First-principles data

Formula, System, Method, Remark, Result
vacuum-separated ZrO2 (111) slab containing 5 cation planes and constructed from the non-centrosymmetric orthorhombic structure (space group Pca2_1), "polar axis c, with 1 × (O replaced by N on the positive face and H⁺ added on the negative face) per 46 Å² cell", LDA on r²SCAN+rVV10 geometries, not checked against measurements; sensitive to the arrangement of H, "difference in vacuum energy level, positively poled face minus negatively poled face 0.42 eV"
vacuum-separated Hf0.5Zr0.5O2 (101) slab containing 4 cation planes and constructed from the non-centrosymmetric orthorhombic structure (space group Pca2_1), "polar axis c, Hf and Zr in alternate planes, with 3 H2O taken up on each face and 1 × (H⁺ taken off on the positive face and H⁺ added on the negative face) per 37 Å² cell", HSE06 on r²SCAN+rVV10 geometries, not checked against measurements; sensitive to the arrangement of H, "difference in vacuum energy level, positively poled face minus negatively poled face 1.24 eV; IE shift vs. bare film (from bulk Ev, avg. of both faces) -0.11 eV"
a free-standing (111) film of 5 cation layers cut from polar orthorhombic (Pca21) HfO2, "polar axis c, with 4 HF taken up on each face per 45 Å² cell", r²SCAN+rVV10, not checked against measurements; some molecules are loosely bound and turn easily; sensitive to the arrangement of H, "difference in vacuum energy level, positively poled face minus negatively poled face -2.63 eV; IE shift vs. bare film (from bulk Ev, avg. of both faces) 0.33 eV"